DFT results

CaSc8In22TcS48 (R3)
functional: r2SCAN
mass density: 4.31 g/cm³
energy relative to competing phases: 59 meV atom⁻¹
cohesive energy E$_{c}$: 4.05 eV/atom

HgMg$_{30}$Se$_{31}$Zn (Cm, no. 8)
functional: the study of doping limits (r²SCAN+rVV10, against HSE06's band edges)
n-type doping limit below the conduction band minimum: 0.96 eV
VBM-referenced Fermi energy at the hole-doping limit: 0.99 eV
lower of the two doping limits, each measured into the gap from its band edge: 0.96 eV

Cu$_{3}$O$_{6}$TaZn$_{2}$ (C2/m, no. 12)
functional: HSEsol
mean atomic volume: 12 Å³ per atom

phenakite-type AsLiO$_{4}$Zn
functional: NEVPT2
Co²⁺ ⁴A_2 → ⁴T_1(F) transition energy: 0.9 eV
E(⁴T_1(P)) of Co²⁺: 2.51 eV